First-principles data

Crystal  Space group  Case  Method  Adsorption energy of N by HSE06 [eV]
1T-ZrS2  P-3m1  (0001) surface, slab: large  the study of adsorption in HSE06 (starting from r2SCAN's structures)  1.83
(001)-oriented ZrSiS surface  P4/nmm  slab: large  the study of adsorption in HSE06 (starting from r2SCAN's structures)  1.73